Calculated properties

Calculations on RbCuMoCl6 (space group C2) with r²SCAN+U+rVV10 yield a net magnetic moment μ of 0.00 μ_B/atom.
With r²SCAN, we obtain for Na3RhPu3S8 (space group R-3m, #166) a net magnetic moment μ of 0.93 μ_B/atom.
With r²SCAN, we obtain for IrPt3 (space group R-3m, #166) a net magnetic moment μ of 0.00 μ_B/atom.
With r²SCAN, we obtain for TiTaPd6 (space group P4/mmm, #123) a net magnetic moment μ of 0.00 μ_B/atom.
Calculations on FeCo10B3 (space group Fm-3m, #225) with r²SCAN yield a net magnetic moment μ of 1.24 μ_B/atom.
With r²SCAN, we obtain for Sr2Rh2Cu (space group Immm, #71) a net magnetic moment μ of 0.00 μ_B/atom.
Calculations on RhPd2Pt9 (space group P4/mmm, #123) with r²SCAN yield a net magnetic moment μ of 0.00 μ_B/atom.
Calculations on FeAsS (space group Pmn21, #31) with r²SCAN yield a net magnetic moment μ of 0.00 μ_B/atom.